We ran mBEEF on orthorhombic HfZrTaNbSn₂ [Aem2] and found that its density of states within about 0.4 eV of the Fermi level is 0.572 states/eV per atom.

We ran AM05 on cubic YFe₄Cu₃O₁₂ [Im3̄] (up-up-down-down spin configuration) and found that its density of states within about 0.4 eV of the Fermi level is 0.684 states/eV per atom and its largest spin moment on one atom is 1.566 μB.

When triclinic Cd₂Ga₂Sn₃ [P1] is calculated with r2SCAN meta-GGA, the density of states within about 0.4 eV of the Fermi level is 0.413 states/eV per atom and the energy relative to the P-1 order with 50% unlike pairs is 3.699 meV/atom.

We ran MS0 on Cr2Au5Si [Pbam] (remark: not the ground state) and found that its density of states within about 0.4 eV of the Fermi level is 0.373 states/eV per atom, its spin polarisation near the Fermi level is 14.22 % and its largest spin moment on one atom is 3.670 μB.

When orthorhombic La₈Ga₆AlTl [Fmm2] is calculated with DFT (PBEsol), the density of states within about 0.4 eV of the Fermi level is 1.120 states/eV per atom.

When MgNi2Te3 [P6322] is calculated with WC, the density of states within about 0.4 eV of the Fermi level is 0.630 states/eV per atom.

We ran rev-vdW-DF2 on trigonal Hf₅S₆Te₄ [P3m1] and found that its density of states within about 0.4 eV of the Fermi level is 0.272 states/eV per atom.

When hexagonal BaSrZn₂Si₂ [P6̄m2] is calculated with DFT (PBEsol), the density of states within about 0.4 eV of the Fermi level is 0.432 states/eV per atom.

We ran HISS on orthorhombic Y₈Te₃Se [Amm2] and found that its density of states within about 0.4 eV of the Fermi level is 0.577 states/eV per atom.

When tetragonal YBa₂Ag₃O₆ [P4/mmm] is calculated with r2SCAN-L, the density of states within about 0.4 eV of the Fermi level is 0.119 states/eV per atom.

We ran GFN1-xTB (tight binding) on monoclinic ZrMo₂SnS₈ [P2/m] (at 4 GPa) and found that its density of states within about 0.4 eV of the Fermi level is 0.431 states/eV per atom.

We ran DFT (PBEsol) on Fe2Pd9Cu [P4/mmm] and found that its density of states within about 0.4 eV of the Fermi level is 0.929 states/eV per atom, its spin polarisation near the Fermi level is -27.96 % and its largest spin moment on one atom is 3.283 μB.

We ran TASK on trigonal NbW₃SSe₇ [P3m1] (at 4.5 GPa) and found that its density of states within about 0.4 eV of the Fermi level is 0.198 states/eV per atom.

We ran HISS on rhombohedral TaRuCu₃Pt [R3m] and found that its density of states within about 0.4 eV of the Fermi level is 0.587 states/eV per atom.

We ran DFT-LDA on triclinic Ti₈FeCo₃In₄ [P1] (at 8 GPa) and found that its density of states within about 0.4 eV of the Fermi level is 0.895 states/eV per atom.

We ran r2SCAN meta-GGA on trigonal Re₂Sn₂S₇Se [P3m1] and found that its density of states within about 0.4 eV of the Fermi level is 0.276 states/eV per atom, its spin polarisation near the Fermi level is -4.39 % and its largest spin moment on one atom is 2.050 μB.